amorphous 1:4:1 indium-gallium-zinc oxide, Zn atom (bonded to 4 O; 3.74 Å from the defect) at an O vacancy with one H 3.1 Å away (charge -1; as H on metal; the missing O was bonded to 3 Ga; the metals nearest to the vacant site are Ga at 1.6 Å, Ga at 2.3 Å, Ga at 2.6 Å, Ga at 3.0 Å and Zn at 3.2 Å) | LAK on r²SCAN geometries (remark: such values missed their lab check; a learned potential made the glass; it may ionize in a larger cell; metals trap two of the electrons, and in HSE06 such forms are almost never as stable as charge +1; includes a lasting rearrangement of the glass) | C_Q(⁶⁷Zn) -29.3 MHz
amorphous ternary oxide containing indium and zinc in a mole ratio of 1 to 3, Zn atom (bonded to 4 O; 3.61 Å from the defect) at interstitial H (charge +1; as a hydroxyl; nearest metals Zn at 2.4 Å, Zn at 2.4 Å, Zn at 2.6 Å, In at 2.6 Å and In at 2.9 Å) | r2SCAN meta-GGA (remark: such values missed their lab check; a learned potential made the glass) | C_Q(⁶⁷Zn) 23.3 MHz | quadrupolar asymmetry parameter η<sub>Q</sub> 0.29
amorphous ternary oxide containing indium and zinc in a mole ratio of 1 to 5, Zn atom (bonded to 4 O; 2.59 Å from the defect) at interstitial H (charge -1; as H on metal; nearest metals Zn at 1.7 Å, Zn at 1.7 Å, Zn at 2.1 Å, Zn at 2.6 Å and In at 3.1 Å) | HSE06 on r²SCAN geometries (remark: such values missed their lab check; a learned potential made the glass; usually not the lowest form at this charge) | C_Q(⁶⁷Zn) 14.0 MHz
amorphous ternary oxide containing gallium and zinc in a mole ratio of 1 to 5, Zn atom (bonded to 4 O at 1.96 to 2.02 Å), pristine, quenched model 6 | LAK on r²SCAN geometries (remark: such values missed their lab check; a learned potential made the glass) | C_Q(⁶⁷Zn) -13.5 MHz
amorphous 1:3:6 indium-gallium-zinc oxide, Zn atom (bonded to 4 O at 1.93 to 2.00 Å), pristine, quenched model 5 | LAK on r²SCAN geometries (remark: such values missed their lab check; a learned potential made the glass) | C_Q(⁶⁷Zn) 20.3 MHz
amorphous ternary oxide containing gallium and zinc in a mole ratio of 1 to 1, Zn atom (bonded to 4 O; 3.32 Å from the defect) at interstitial H (charge -1; as H on metal; nearest metals Ga at 1.6 Å, Zn at 2.1 Å, Ga at 2.9 Å, Zn at 3.0 Å and Zn at 3.3 Å) | LAK on r²SCAN geometries (remark: such values missed their lab check; a learned potential made the glass; usually not the lowest form at this charge) | C_Q(⁶⁷Zn) 9.4 MHz
amorphous 2:1:3 indium-gallium-zinc oxide, Zn atom (bonded to 4 O; 3.46 Å from the defect) at an O vacancy holding one H (charge +1; as H on metal; the missing O was bonded to 1 In, 1 Ga and 2 Zn; nearest metals Zn at 1.8 Å, Zn at 1.9 Å, In at 2.2 Å, Ga at 2.3 Å and Zn at 3.4 Å) | LAK on r²SCAN geometries (remark: such values missed their lab check; a learned potential made the glass) | C_Q(⁶⁷Zn) 24.4 MHz
amorphous In-Zn oxide (In:Zn = 1:1), Zn atom (bonded to 5 O; 3.96 Å from the defect) at an O vacancy with one H 2.3 Å away (charge -1; as H on metal; the missing O was bonded to 1 In and 3 Zn; the metals nearest to the vacant site are In at 1.5 Å, Zn at 1.7 Å, Zn at 1.9 Å, Zn at 2.4 Å and Zn at 3.4 Å) | LAK on r²SCAN geometries (remark: such values missed their lab check; a learned potential made the glass; it may ionize in a larger cell; metals trap two of the electrons, and in HSE06 such forms are almost never as stable as charge +1; the sign means little, as η is near 1) | C_Q(⁶⁷Zn) -20.3 MHz
amorphous 1:1:4 indium-gallium-zinc oxide, Zn atom (bonded to 4 O at 1.93 to 2.04 Å), pristine, quenched model 5 | r²SCAN with semicore states (remark: such values missed their lab check; a learned potential made the glass) | C_Q(⁶⁷Zn) 20.1 MHz
amorphous In-Ga-Zn oxide (In:Ga:Zn = 5:1:6), Zn atom (bonded to 5 O; 3.46 Å from the defect) at interstitial H (charge -1; as a hydroxyl; nearest metals Ga at 2.4 Å, In at 2.5 Å, Ga at 2.5 Å, Zn at 2.6 Å and Zn at 2.6 Å) | r2SCAN meta-GGA (remark: such values missed their lab check; a learned potential made the glass; it may ionize in a larger cell; metals trap two of the electrons, and in HSE06 such forms are almost never as stable as charge +1; includes a lasting rearrangement of the glass) | C_Q(⁶⁷Zn) -26.0 MHz | quadrupolar asymmetry parameter η<sub>Q</sub> 0.37
amorphous ternary oxide containing gallium and zinc in a mole ratio of 1 to 2, Zn atom (bonded to 3 O; to 4 O without the defect; 2.35 Å from the defect) at an O vacancy holding one H (charge +1; as H on metal; the missing O was bonded to 1 Ga and 3 Zn; nearest metals Ga at 1.8 Å, Zn at 2.0 Å, Zn at 2.3 Å, Zn at 3.1 Å and Ga at 3.4 Å) | HSE06 on r²SCAN geometries (remark: such values missed their lab check; a learned potential made the glass; includes a lasting rearrangement of the glass) | C_Q(⁶⁷Zn) 49.5 MHz
amorphous ternary oxide containing indium and zinc in a mole ratio of 1 to 2, Zn atom (bonded to 4 O; 3.79 Å from the defect) at interstitial H (charge +1; as a hydroxyl; nearest metals Zn at 2.3 Å, Zn at 2.4 Å, Zn at 2.5 Å, In at 2.6 Å and Zn at 2.7 Å) | HSE06 on r²SCAN geometries (remark: such values missed their lab check; a learned potential made the glass; includes a lasting rearrangement of the glass) | C_Q(⁶⁷Zn) 12.7 MHz